Calculated properties

Compound	Space group	System	Method	Remark	Result
Si3Ge2Sn	I-4m2	uniaxially strained by -2.4% along [001]	DFT (r2SCAN)	-	lowest Γ-point phonon frequency excluding acoustic modes (imaginary reported as negative) 67.16 cm^-1; isotropic average of the lattice thermal conductivity tensor at room temperature 30.46 W/(m·K); in-plane (⊥ c) lattice thermal conductivity at room temperature 35.94 W/(m·K); mean κ_lat of the monoisotopic crystal at room temperature 33.89 W/(m·K)
SrBa	Pmmn	-	rev-vdW-DF2	-	electronic density of states near the Fermi level (within about 0.2 eV) 1.496 states/eV per atom; average vF 2.064 10⁵ m/s
PtCu	P4/nmm	-	r²SCAN+SOC	-	volume 13.4 A^3/atom
GeSb4Se7	P-3m1	-	optPBE-vdW	-	volume 27.7 A^3/atom
LaTeO3F	P-1	uniaxially strained by +1% along [100]	DFT-PBEsol	-	static dielectric constant ε0 9.4
PdZrSrBaO6	F-43m	-	mBEEF	doubtful: the cell and its end members may not have kept one structure	Ba2ZrPdO6–Sr2ZrPdO6 mixing energy (Fm-3m endmembers as reference) 4.552 meV per atom
ZrLa2CaO6	R3	-	HSE06+BSE	doubtful	lowest direct exciton binding energy 0.908 eV; photon energy of the first optically allowed exciton resonance 5.255 eV; refractive index at 589 nm including excitonic effects 2.119
Ni2BaSi	Pmmn	-	SOGGA	-	lowest Γ-point phonon frequency excluding acoustic modes (imaginary reported as negative) 52.55 cm^-1
WIn2AsO8	Cmmm	-	DFT (r2SCAN)	-	lowest Γ-point phonon frequency excluding acoustic modes (imaginary reported as negative) -31.36 cm^-1
NiYP2	I-4m2	-	PET-OMat-S (machine-learned potential)	-	volume 16.7 A^3/atom
GaSnRbF6	P1	-	DFT-PBEsol	doubtful	calculated band-gap energy 4.34 eV
SrMgZn2Ge2	P-3m1	-2.4% biaxial strain in the (0001) plane, other dimensions held	hybrid DFT (HSE06)	-	electronic density of states near the Fermi level (within about 0.2 eV) 0.094 states/eV per atom; ΔE vs. the undeformed cell 14.44 meV per atom; average of the two in-plane principal stresses (tension taken as positive) -4.860 GPa
Cd2Li2Cs2Te3Se	C2	-	DFT (r2SCAN)	-	calculated band-gap energy 2.04 eV
YNaSeTe	R3m	-	PET-MAD-S 1.6+D3(BJ) (machine-learned potential)	-	arithmetic mean of the Voigt and Reuss shear moduli 24.86 GPa; E_VRH 60.90 GPa; elastic stiffness c11 79.46 GPa; elastic stiffness c12 19.31 GPa; elastic stiffness c13 21.03 GPa; elastic stiffness c33 54.65 GPa
ZnAu4Mg3	P4/mmm	-	PBEsol+D3(BJ)	-	calculated band-gap energy 0.00 eV
W4Ta	R-3m	(11-20) in-plane biaxial strain of +2%, no out-of-plane cell relaxation	OFR2	-	electronic density of states near the Fermi level (within about 0.2 eV) 0.390 states/eV per atom; ΔE vs. the undeformed cell 24.80 meV per atom; average of the two in-plane principal stresses (tension taken as positive) 12.27 GPa
AlGa2P2As	Cm	-	SevenNet-l3i5+D3(BJ) (machine-learned potential)	-	volume 20.9 A^3/atom
TiHf3N4	P4/mmm	-	optB88-vdW	-	electronic density of states near the Fermi level (within about 0.2 eV) 0.373 states/eV per atom
Zn4MgSe2Te3	R3m	uniaxially strained by +1% along [1-100]	DFT (r2SCAN)	-	lowest Γ-point phonon frequency excluding acoustic modes (imaginary reported as negative) 28.61 cm^-1
Ba3SrAu2O4I2	Cm	-	hybrid DFT (HSE06)	-	calculated Eg (direct) 3.434 eV
Al3InSe4	P6_3mc	lattice parameters set to InAl3Te4 values	HSE06+D3(BJ)	-	calculated Eg (direct) 1.274 eV
Ga2InSr6Si3	C2	-	DFT (r2SCAN)	-	mass density 3.944 g/cc; mean nearest-neighbor separation 2.947 Å; unit-cell edge length a 9.823 Å; length of lattice vector b 11.86 Å; c-axis length 6.413 Å; angle between the a and c axes of the conventional cell 103.1 °
SnCs2BrI3	Immm	-	DFT (LDA)	-	volume 45.3 A^3/atom
AcSBr	P4/nmm	[001] axis strained by +2.4%, remaining dimensions unchanged	r²SCANh	-	calculated Eg (direct) 4.445 eV; ΔE vs. the undeformed cell 4.697 meV per atom; uniaxial stress σ (positive in tension) 2.010 GPa